Computed values

We ran HSE06 on a regular As–As bond with a single additional H atom, near the Al2O3/As-terminated GaAs(001) interface (1.0 Å below the upper Al2O3/As-terminated GaAs(001) interface (interface 1), in the GaAs) (remark: one site in one model; not checked against measurements) and found that its binding energy (positive if bound) relative to interstitial H 7.3 Å into the GaAs (Fermi level at mid-gap of GaAs) is 1.06 eV and its binding energy (positive if bound) relative to interstitial H 7.3 Å into the GaAs (Fermi level at the CBM of GaAs) is 1.48 eV.
We ran HSE06 on r²SCAN geometries on an In atom (bonded to 6 O at 2.08 to 2.49 Å) in a-In-Ga-O (cation ratio In:Ga = 1:1) (pristine structure from quench run 6) (remark: such values missed their lab check, which had only other elements; a learned potential made the glass) and found that its quadrupole coupling C_Q of ¹¹⁵In is -227 MHz.
We ran PBE0-D3(BJ)//ωB97X-D3(BJ) on the gas-phase dissociative electron attachment e⁻ + YEt2(NH2) → YEt(NH2)⁻ + C2H5 (remark: not checked against measurements) and found that its thermochemical threshold energy at 0 K is 1.86 eV.
When [Ce(C2H7O7P2)(H2O)6]2+ in water (square antiprismatic, doublet, ligand bound by 2 phosphoryl O, protonated at alcohol O and phosphoryl O ×3; ligand, in any protonation state: 1-hydroxyethane-1,1-diphosphonate) is calculated with ωB97M-V/SMD//B3LYP-D4 with 12 explicit outer waters, the total intrinsic atomic orbital charge on the outer waters is 0.70 e.
When an O atom (bonded to 2 In and 2 Ga; 3.23 Å from the defect) at interstitial H (charge -1; as H on metal; nearest metals Ga at 1.7 Å, In at 1.9 Å, Ga at 3.0 Å, In at 3.2 Å and In at 3.4 Å) in a-In-Ga-O (cation ratio In:Ga = 2:1) is calculated with r2SCAN (remark: such values missed their lab check; a learned potential made the glass; the structure isn't a minimum in HSE06; usually not the lowest form at this charge), the quadrupole coupling C_Q of ¹⁷O is -2.34 MHz and the field-gradient asymmetry η is 0.67.
When a substitutional Ca impurity at the Pb site in tetragonal perovskite lead titanate is calculated with HSE06, the only stable charge is 0.00 e.
We ran r²SCAN+rVV10 on one Ar atom in amorphous-phase LaAlO3 (at rest in the deepest energy well of a single cell, centered 1.93 Å from the closest atom of the undisturbed matrix, with a closest contact of 2.83 Å between Ar and O) (remark: a learned potential made the glass; bonds of the glass change) and found that its Bader charge of Ar is -0.03 e, its largest displacement of an atom of the glass is 1.70 Å, its strain energy of the glass is 0.83 eV and its strain energy that stays once the gas is removed is 0.73 eV.
When the metal atom (of those within 4 Å) whose 1s level changes most at interstitial H (charge +1) in amorphous InGaZnO_x (In/Ga/Zn molar ratio 1/1/2) is calculated with LAK on r²SCAN geometries (remark: such values missed their lab check; a learned potential made the glass; some sites include a lasting rearrangement of the glass), the size of the quadrupole coupling C_Q of ⁷¹Ga (highest of 11 sites where that is Ga) is 27.8 MHz and the scatter (1σ) of the size of the quadrupole coupling C_Q of ⁷¹Ga (over 11 sites where that is Ga) is 6.0 MHz.
When the F-for-O substitution in amorphous Ga-Zn oxide with 1 Ga to every 2 Zn (on a threefold-coordinated O site with Ga (1.86, 1.88 Å) and Zn (1.96 Å) neighbors in the pristine host) is calculated with r2SCAN (remark: a learned potential made the glass; not checked against measurements; one site in one model; one of its charges may have a lower form), the transition level below conduction band (+1/-1) is -0.69 eV.
When a substitutional La impurity at the Hf site next to a substitutional Si impurity at the Hf site in hafnium oxide [No. 29] (most stable geometry for each charge state) is calculated with DD-r²SCAN (remark: not checked against measurements), the lowest principal value of the elastic dipole (positive if it expands the crystal) (charge -1, Fermi level at the valence band top) is 17.9 eV, the middle principal value of the elastic dipole (positive if it expands the crystal) (charge -1, Fermi level at the valence band top) is 23.4 eV and the highest principal value of the elastic dipole (positive if it expands the crystal) (charge -1, Fermi level at the valence band top) is 28.3 eV.
When an O atom (bonded to C and Ir, and to Ir of the surface; one of 3 alike) of intact adsorbed Ir(acac)3 on bare Ir(111) (coverage 0.63 per nm²) is calculated with r²SCAN ΔSCF on r²SCAN+rVV10 geometries (remark: its lab check passed, but had no case like this), the core-level O 1s binding energy (from the Fermi level, calibrated to one measured line) is 531.23 eV.
We ran r2SCAN on an In atom (bonded to 5 O; 2.59 Å from the defect) at interstitial H (charge -1; as a hydroxyl; nearest metals Zn at 2.3 Å, Zn at 2.3 Å, Zn at 2.5 Å, Zn at 2.5 Å and In at 2.6 Å) in a-In-Zn-O (cation ratio In:Zn = 1:5) (remark: not checked against measurements; a learned potential made the glass; it may ionize in a larger cell; metals trap two of the electrons, and in HSE06 such forms are almost never as stable as charge +1; without the cell's charged background, about 0.2 eV higher per unit of positive charge; with the core hole its sign may differ) and found that its initial-state In 1s binding-energy shift (relative to its element's mean in the defect-free film) is 0.17 eV and its initial-state In 1s binding-energy shift (relative to the same atom without the defect) is 0.18 eV.
We ran TASK on H_i close to the Si(001)–HfSiO4 boundary (0.1 Å into the Si from interface 1, the upper (001) face of Si against HfSiO4, bonded to 1 O at charge +1, bonded to 1 Si at charge -1) (remark: one site in one model; includes a wider rearrangement of the stack; its rebonding leaves an atom further out short of a bond; not converged with the cell's size; its depth differs with its charge; the same calculation in HSE06 missed its lab check) and found that its effective correlation energy U (charge 0) is -1.49 eV.
When Al vacancy in the vicinity of the a-InGaZnO4/a-Al2O3 interface (1.8 Å into the a-Al2O3 from interface 1) is calculated with r2SCAN (remark: one site in one model; a metastable level in HSE06; the glass itself may hold the carrier; includes a wider rearrangement of the stack; the same calculation in HSE06 missed its lab check), the transition level above valence band of amorphous InGaZnO4 (-1/-2) is 0.73 eV.
When substitutional titanium on an ruthenium site in a-Ru50Zr50 (averaged over sites) is calculated with RPBE on r²SCAN geometries (remark: not checked against measurements; a learned potential made the glass), the substitution energy (against bulk Ti and bulk Ru) is 0.46 eV.
We ran r2SCAN on H at an interstitial site of a-InGaSnZnO (In:Ga:Sn:Zn = 2:1:1:2) (realization no. 3 of the 145-atom cell, electron chemical potential at the CBM, atomic reference ½H2) (remark: a learned potential made the glass; not checked against measurements) and found that its formation energy at the most stable site (charge +1) is -1.12 eV and its formation energy at the most stable site (charge -1, counting only the hydride at -1) is 0.62 eV.
We ran TASK on r²SCAN geometries on cubic SrTiO3 (Pm-3m) doped with Si on 6.25% of the Ti sites (1.0×10²¹ cm⁻³) (periodically doped with neutral impurities, r2SCAN cell parameters from before doping, excluding SOC) (remark: not checked against measurements) and found that its band velocity relative to the undoped band's (corrected for the array's band folding, conduction band, at the level that one electron per dopant would reach) is 0.98, its spectral weight kept by the unfolded band (conduction band, at the level that one electron per dopant would reach) is 80 %, its share of the band on Si (conduction band, at the level that one electron per dopant would reach) is 0.1 % and its share of the band on the replaced atom before doping (conduction band, at the level that one electron per dopant would reach) is 6.1 %.
We ran transition-state theory on PBEsol on an isolated P atom adsorbed on the basal plane of single-layer 1T-HfS2 (remark: the same calculation in r2SCAN+rVV10 missed its lab check on barriers; the prefactor is assumed, and may be tenfold off) and found that its rate per path of hopping in the easiest direction (25 °C) is 1.2e+10 s⁻¹, its rate per path of hopping in the easiest direction (100 °C) is 5.2e+10 s⁻¹ and its rate per path of hopping in the easiest direction (250 °C) is 3.1e+11 s⁻¹.
We ran PBEsol at r²SCAN's lattice on a vacancy on the F sublattice next to interstitial H in fluorite calcium fluoride (defect with full tetrahedral symmetry, q = 0) (remark: the H fills the vacancy) and found that its mean distance from H to 4 Ca neighbours (for the defect's H) is 2.357 Å.
When the band of the torsion of CH3 bonded to N (mixed with the Hf-N stretch of N bonded to two C and Hf; one mode per cell) at the reacting site after the step N-H* + Hf(NEtMe)4 → N-Hf(NEtMe)3* + HNEtMe on (101) facet of SiO2 (α-cristobalite) terminated by NH2 at an areal density of 4.9 nm⁻² (simulation cell of 1.6 nm²) is calculated with PBEsol (remark: not checked against measurements; one of several forms of this termination; the product may have lower forms; rough, from few k-points), the infrared intensity (per cell, summed over both in-plane directions) is 12 km/mol.
We ran a mean-field microkinetic model on r²SCAN+rVV10//rev-vdW-DF2 (worse than guessing on published processes) on thermal ALD of NiSi on Ni/Si-terminated NiSi(111) from Ni(dmap)2, then SiH3Cl (doses: 10 Pa for 2 s then 100 Pa for 10 s, with 5 s purges, dmap: 1-dimethylamino-2-propoxide) (remark: this model missed its lab check; the precursor already loosens a ligand as it lands; the model has no sink for the precursor's carbon, so any that stays limits growth; saturation is unsure, as dense layers rebuild the surface; no growth of NiSi, with solid C favoured; that may be false, as this functional puts deposition too far uphill; not yet steady) and found that its net Ni growth per cycle (200 °C) is 0.017 atoms/nm² and its net Si growth per cycle (200 °C) is 0.00 atoms/nm².
When Si on C's site next to interstitial O in 4H-SiC [P63mc] (4H polytype, charge -1, spin 1/2, on the hexagonal site of C, about Cs symmetry, nucleus: C with 4 Si at 1.88 to 1.89 Å, 3.22 Å from the atom with the most spin) is calculated with r²SCAN on HSE06 geometries (remark: this charge is never the stable one; in a test radical the isotropic part was over 25% off the all-electron value), the isotropic ¹³C hyperfine coupling a is 34.6 MHz and the axial ¹³C hyperfine coupling b (A∥ = a + 2b) is 4.34 MHz.
We ran ωB97X-D3(BJ) on the TS for the homogeneous vapor-phase exchange of ligands that converts InCl3 and SiF4 into InCl2F and SiClF3 (reaction path with 2S+1 = 1) and found that its In-Cl distance (breaking bond) is 2.43 Å, its In-Cl Mayer bond order (breaking bond) is 0.59, its Si-F distance (breaking bond) is 1.75 Å, its Si-F Mayer bond order (breaking bond) is 0.77, its In-F distance (forming bond) is 2.16 Å and its In-F Mayer bond order (forming bond) is 0.29.
We ran RPBE//rev-vdW-DF2 on the decomposition of surface-bound CH2ICH to surface-bound CH2CH and iodine adatom on W(110) (remark: not checked against measurements) and found that its reaction energy (each species adsorbed separately) is -2.36 eV.